Calculated properties

1. a 5-atom Pd cluster on Si(111), with one CH3 on each top Si atom, lowest form found, unreacted with the surface: rev-vdW-DF2 (remark: the same calculation in r2SCAN+rVV10 missed its lab check; may include a change of the surface itself; rests on an intact structure that is metastable against reacting with the surface) energy per atom relative to the bulk metal 1.89 eV, binding energy per atom against free atoms (positive if bound) 2.14 eV
2. Ta2 cluster on defective freestanding 1L-MoS2, with 1 of every 16 top-face S atoms missing, most stable configuration found, no reaction with the surface: rev-vdW-DF2 (remark: the same calculation in r2SCAN+rVV10 missed its lab check; rests on an intact structure that is metastable against reacting with the surface; the program warned about an electronic state; the flat form isn't level) energy per atom relative to the bulk metal 2.47 eV, binding energy per atom against free atoms (positive if bound) 5.79 eV